Computed values

At the DFT-r2SCAN level, Mg23Sb3N3 (space group P4mm) shows a cell volume per atom of 19.2 Å³ per atom.
At the DFT-r2SCAN level, Ni₂(PO₄)F (space group P2₁/c) shows a highest magnetic moment on any atom of 1.67 μ_B, a magnetization of 0.00 T and an E(lowest non-FM order) − E(FM) of -14 meV per magnetic atom.
According to r2SCAN+rVV10, ZnAlSbTe (space group Pmm2) has a shear modulus of 28 GPa and a Young modulus of 71 GPa.
According to DFT-r2SCAN, Sc₃In₅O₁₂ (space group R3̄) has a B0 of 174 GPa.
At the DFT-r2SCAN level, FeHfTe (space group F4̄3m) shows a total magnetic moment per atom of 0.00 μ_B/atom.
According to HSE06, on the structure from r2SCAN+U, of the electrons alone, at long wavelengths, CuTa₂O₆ (space group P2₁/c) has a refractive index of 2.209 and a double refraction of 0.119.
According to r2SCAN+rVV10, ordered Sb₂Se₂.₂₅S₀.₇₅ (space group P1̄) has a B0 of 26 GPa.
According to DFT-r2SCAN, ScRh₂In (space group P4/mmm) has a calculated density of 9.31 g/cm³, a formation energy ΔEcp relative to the most competing phases of 13 meV/atom, a cohesive energy Ec of 5.24 eV per atom and a total density of states (TDOS) at EF of 0.11 per eV per atom.
At the DFT-HSE06 level, Na3Li(CN2)2 (space group R-3) shows a computed bandgap of 4.74 eV.
At the perturbation theory (r2SCAN) level, BiSiTe₃ (space group R3̄) (temperature: 600, bands: hse06, carriers: holes, doping: 19) shows a high-frequency dielectric constant ε∞ used in the AMSET calculation of 13.1.
According to DFT-r2SCAN, TcAlSi (space group P4/nmm) has a B0 of 205 GPa.
At the DFT-r2SCAN level, Co₂TaGa (space group Fm3̄m) shows a B0 of 219 GPa.